SnSiSe3 [P21/c], interstitial selenium (Se_i) by r2SCAN+rVV10 with HSE06 band edges => no. of unpaired e⁻ (charge +2) 0.00, no. of unpaired e⁻ (charge +1) 1, no. of unpaired e⁻ (charge 0) 0.00, no. of unpaired e⁻ (charge -2) 0.00
AgInW2O8 [P2/c], Ag vacancy by r2SCAN with HSE06 band edges (remark: further charges may be stable) => no. of unpaired e⁻ (charge 0) 1, no. of unpaired e⁻ (charge -1) 0.00